Calculated properties

HCOOH on fluorinated α-Al<sub>2</sub>O<sub>3</sub>(0001), bridging F density 15.3 × 10¹⁴ cm⁻², molecular adsorption, coverage 0.73 nm⁻²; r2SCAN+rVV10; shortest non-bonded adsorbate O to surface Al distance 3.26 angstrom; maximum adsorption-induced C–O bond length change -0.005 angstrom; maximum adsorption-induced O–H bond length change 0.001 angstrom; maximum adsorption-induced C–H bond length change 0.000 angstrom